{"compound": "exit-channel complex of the gas-phase MoO2Br2 + In(CH3)3 → MoO2(CH3)Br + In(CH3)2Br ligand exchange", "system": "spin singlet", "method": "ωB97M-V//ωB97X-D3(BJ)", "remark": "not checked against measurements", "enthalpy minus the summed enthalpies of the isolated reactants, all at 298 K [kJ mol⁻¹]": -117.9}
{"compound": "gas-phase adduct of Mo(C6H6)(CO)2 with HCl preceding oxidative addition to form MoH(C6H6)Cl(CO)2", "system": "spin singlet", "method": "PW6B95-D3(BJ)//ωB97X-D3(BJ)", "remark": "not checked against measurements", "enthalpy minus the summed enthalpies of the isolated reactants, all at 298 K [kJ mol⁻¹]": -55.1}
{"compound": "reactant-complex minimum on the gas-phase potential energy surface for the protolysis HfCl4 + (CH3)3CNH2 → Hf((CH3)3CNH)Cl3 + HCl", "system": "spin singlet", "method": "ωB97M-V//ωB97X-D3(BJ)", "remark": "not checked against measurements", "enthalpy minus the summed enthalpies of the isolated reactants, all at 298 K [kJ mol⁻¹]": -101.7}
{"compound": "gas-phase adduct of Pt(CH3)2 with PH3 preceding oxidative addition to form PtH(CH3)2(PH2)", "system": "spin singlet", "method": "ωB97M-V//ωB97X-D3(BJ)", "remark": "not checked against measurements; strong spin-orbit coupling is left out", "enthalpy minus the summed enthalpies of the isolated reactants, all at 298 K [kJ mol⁻¹]": -117.0}
{"compound": "product complex of the gas-phase ligand exchange Ir(acac)(cod) + Al(CH3)3 → Ir(CH3)(cod) + Al(acac)(CH3)2", "system": "singlet; acac: acetylacetonate, cod: 1,5-cyclooctadiene", "method": "PBE0-D3(BJ)//ωB97X-D3(BJ)", "remark": "not checked against measurements", "enthalpy minus the summed enthalpies of the isolated reactants, all at 298 K [kJ mol⁻¹]": -199.0}
{"compound": "association complex formed by Ti(C2H5)Cl3 and Zn(C2H5)2 in the gas phase before they exchange ligands to yield Ti(C2H5)2Cl2 and Zn(C2H5)Cl", "system": "spin singlet", "method": "ωB97M-V//ωB97X-D3(BJ)", "remark": "not checked against measurements", "enthalpy minus the summed enthalpies of the isolated reactants, all at 298 K [kJ mol⁻¹]": -3.4}
{"compound": "pre-reactive complex for the protonolysis reaction PtF6 + HBr → PtBrF5 + HF in the gas phase", "system": "S = 1", "method": "PW6B95-D3(BJ)//ωB97X-D3(BJ)", "remark": "not checked against measurements; strong spin-orbit coupling is left out", "enthalpy minus the summed enthalpies of the isolated reactants, all at 298 K [kJ mol⁻¹]": -45.5}
{"compound": "exit-channel complex of the gas-phase SiF3CH2CH3 + Zn(C2H5)2 → SiF2(CH2CH3)2 + Zn(C2H5)F ligand exchange", "system": "spin singlet", "method": "PBE0-D3(BJ)//ωB97X-D3(BJ)", "remark": "not checked against measurements", "enthalpy minus the summed enthalpies of the isolated reactants, all at 298 K [kJ mol⁻¹]": -4.1}